According to RPBE, ruthenium grain boundary diffusion in fcc iridium at the Σ9 (221)[1-10] symmetric tilt GB (remark: the same calculation in r2SCAN missed its lab check) has an activation energy for diffusion along [1-10] (including any defect formation energy) of 2.75 eV and an activation energy for diffusion along [11-4] (including any defect formation energy) of 2.90 eV.

At the HISS level, substitutional carbon (C_O) near the interface in an amorphous SiO2-on-InGaZnO4 stack, both layers amorphous (6.7 angstroms inside the InGaZnO4 (amorphous) from interface 2) (remark: one site in one model; shallow levels aren't counted; includes a wider rearrangement of the stack; its depth differs with its charge) shows a stable charge state q at E_F = E_V (amorphous InGaZnO4) of 6 e and a stable charge state at the CBM of amorphous InGaZnO4 of 4 e.